SCAN predicts that an antimony atom occupying a molybdenum lattice site (next to 3 S and 3 Se) in ordered MoS₁.₅Se₀.₅ [Pmn2₁] (25% Sb doping) has a calculated gap between filled and empty levels of 0.000 eV.
PBE predicts that zinc-blende GaSb [F-43m] has a calculated gap between filled and empty levels of 0.175 eV.
PBEsol gives a sulfur atom occupying a nitrogen lattice site in Al₂NP [R3m] (on 1 of 7 sublattice sites) a calculated gap between filled and empty levels of 0.000 eV.
LDA gives P substituting for O (next to 1 Si) in Mg4SnSiO8 [F-43m] (12.5% P) a calculated gap between filled and empty levels of 0.000 eV.
PBE gives a neutral Ga vacancy (site 1 of 4) in InGa4Sb5 [Cm] (30-atom cell) (remark: doubtful: the moment doesn't fit the electron count, so bands are partly filled on this k-mesh) a calculated gap between filled and empty levels of 0.000 eV.
PBE+D3 gives a germanium atom occupying an arsenic lattice site (next to 3 Bi) in Bi₃As₅ [R3m] (5% Ge doping) a calculated gap between filled and empty levels of 0.000 eV.
PBE0 predicts that the neutral barium vacancy in Ba₂ZrSnO₆ [P4/mmm] (supercell of 30 atoms) has a calculated gap between filled and empty levels of 0.000 eV.
HSE06 predicts that Mo substituting for Ta (site 3 of 3) in Ta3VO10 [Amm2] (1 in 9) has a calculated gap between filled and empty levels of 2.507 eV, a net spin moment of the cell of 1 μB and a largest spin moment on one atom of 0.695 μB.